DFT results

HSE06@PBE run on BeZnO2 in Pmn21 finished: theoretical Eg = 4.24 eV